Simulation summary

compound; case; theory; remark; result
Si(111), with one H on each top Si atom; etch step (*Si)SiH(OH)2 + HF(g) → *SiH + SiHF(OH)2(g) (HF breaking the last Si-Si back bond), 1.15 nm² cell; transition-state theory on RPBE//r²SCAN+rVV10; r2SCAN+rVV10 missed its lab check on barriers; "log10 of the rate of passage through the TS in s⁻¹ per free site from the gas-phase reactant at 1 Torr and 25 °C -19.8; log10 of the rate of passage through the TS in s⁻¹ per free site from the gas-phase reactant at 1 Torr and 250 °C -10.4; log10 of the rate of passage through the TS in s⁻¹ per free site from the gas-phase reactant at 1 Torr and 600 °C -5.3; log10 of the forward rate constant (s⁻¹) at 25 °C, starting from the adsorbed reactant -12.3"
α-cristobalite SiO2(101) with 4.9 single silanols per nm²; "reaction O-HfBr3* + H2O → O-HfBr2(OH)* + HBr (co-reactant's ligand exchange; following O-H* + HfBr4 → O-HfBr3* + HBr; the grafted Hf is bonded to one O and one OH of the surface), 1.63 nm² cell"; transition-state theory on r²SCAN+rVV10; "this method missed its lab check on barriers; the products lie above the transition state"; "log rate (base 10, s⁻¹ per free site) with the gas at 1 Torr as the initial state, at 200 °C 3.4; log rate (base 10, s⁻¹ per free site) with the gas at 1 Torr as the initial state, at 300 °C 3.4; log rate (base 10, s⁻¹ per free site) with the gas at 1 Torr as the initial state, at 400 °C 3.4; base-10 logarithm of the rate constant (s⁻¹) at 100 °C, with the adsorbed state as the initial state 1.3; base-10 logarithm of the rate constant (s⁻¹) at 200 °C, with the adsorbed state as the initial state 4.1; base-10 logarithm of the rate constant (s⁻¹) at 300 °C, with the adsorbed state as the initial state 5.8"
Si(001)-2x1:Cl; reaction SiCl2(g) + Cl* → SiCl3* (insertion in a surface bond) at a surface Ge atom next to Ge, 2.36 nm² cell; transition-state theory on rev-vdW-DF2//r²SCAN+rVV10; not checked against measurements; "log rate (base 10, s⁻¹ per free site) with the gas at 1 Torr as the initial state, at 400 °C 1.1; log rate (base 10, s⁻¹ per free site) with the gas at 1 Torr as the initial state, at 600 °C 1.2; log rate (base 10, s⁻¹ per free site) with the gas at 1 Torr as the initial state, at 800 °C 1.3; log rate (base 10, s⁻¹ per free site) with the gas at 1 Torr as the initial state, at 1000 °C 1.4; base-10 logarithm of the rate constant (s⁻¹) at 400 °C, with the adsorbed state as the initial state 10.1; base-10 logarithm of the rate constant (s⁻¹) at 600 °C, with the adsorbed state as the initial state 10.5"
clean Ge(001)-2×1 with −1.5% in-plane biaxial strain; "reaction Ge2H6(g) → GeH3* + GeH3* (dissociative adsorption; the two halves go to facing atoms of two dimer rows) at whichever two nearby dimer atoms give the lowest path (bare Ge and bare Ge), 2.48 nm² cell"; transition-state theory on rev-vdW-DF2//r²SCAN+rVV10; "r2SCAN+rVV10 missed its lab check on barriers; a lower path may exist"; "log rate (base 10, s⁻¹ per free site) with the gas at 1 Torr as the initial state, at 300 °C -0.3; log rate (base 10, s⁻¹ per free site) with the gas at 1 Torr as the initial state, at 400 °C 0.0; log rate (base 10, s⁻¹ per free site) with the gas at 1 Torr as the initial state, at 500 °C 0.2; base-10 logarithm of the rate constant (s⁻¹) at 300 °C, with the adsorbed state as the initial state 6.6; base-10 logarithm of the rate constant (s⁻¹) at 400 °C, with the adsorbed state as the initial state 7.4; base-10 logarithm of the rate constant (s⁻¹) at 500 °C, with the adsorbed state as the initial state 8.0"